DFT results

[PBEsol] yttrium scandium nitride (YSc₅N₆) in #164, v_N× defect (site 2 of 3), 36-atom simulation cell: average DOS within approximately ±0.4 eV of the Fermi level = 0.140 states/eV per atom
[LDA] ordered Hf₀.₇₅Zr₀.₂₅N in #221, v_N× defect (next to 6 Hf), 32-atom simulation cell: average DOS within approximately ±0.4 eV of the Fermi level = 0.323 states/eV per atom
[PBEsol] SrCu2Sb2 in P4/nmm, neutral Cu-on-Sb antisite (4-fold site), 30-atom cell: average DOS within approximately ±0.4 eV of the Fermi level = 0.280 states/eV per atom
[PBE+D3(BJ)] Hf2SSe2Te in Pm, neutral Se-on-S antisite, 24-atom cell (remark: doubtful): average DOS within approximately ±0.4 eV of the Fermi level = 0.150 states/eV per atom
[PBE] RuIr3 in Pm-3m: average DOS within approximately ±0.4 eV of the Fermi level = 0.972 states/eV per atom, VRH Young's modulus = 568.2 GPa, Drude ħω_p (rms average over x, y and z) = 9.756 eV, (ρλ)_avg over directions = 4.008 10⁻¹⁶ Ω m², ΔE_mix vs. Fm3̄m Ir and Fm3̄m Ru = -59.84 meV per atom
[PBEsol] hafnium zirconium nitride (HfZr₂N₃) in #71, C_N defect (site 1 of 2), dopant: C, 6.67% (remark: doubtful: the k-mesh, or the interpolation on it, may be too coarse): average DOS within approximately ±0.4 eV of the Fermi level = 0.317 states/eV per atom
[rev-vdW-DF2] Ga in #166: average DOS within approximately ±0.4 eV of the Fermi level = 0.275 states/eV per atom
[PBE] cobalt copper silicide (CoCuSi₄) in #166, Cu_Si× defect (10-fold site), 24-atom simulation cell: average DOS within approximately ±0.4 eV of the Fermi level = 0.338 states/eV per atom
[PBEsol] LiNbO3-type InFeO₃, Cd_Fe defect, dopant: Cd, 12.5% (remark: not the ground state; doubtful: the cell isn't fully relaxed): average DOS within approximately ±0.4 eV of the Fermi level = 0.477 states/eV per atom, spin polarization around the Fermi energy = -34.89 %, M_tot per cell = 33.44 Bohr magnetons, maximum local spin moment = 3.910 Bohr magnetons
[r2SCAN] aluminum hafnium zirconium carbide (Al₄HfZrC₅) in #160, B_C defect (site 4 of 5), 1-in-15 replacement: average DOS within approximately ±0.4 eV of the Fermi level = 0.196 states/eV per atom
[PBE+D3(BJ)] hafnium telluride (HfTe₂) in #164, Bi_Te defect, 1-in-18 replacement: average DOS within approximately ±0.4 eV of the Fermi level = 0.337 states/eV per atom
[vdW-DF-C09] iridium platinum nickel silicide (Ir₂PtNiSi₄) in #6, v_Ir× defect (site 2 of 2), 32-atom simulation cell: average DOS within approximately ±0.4 eV of the Fermi level = 0.261 states/eV per atom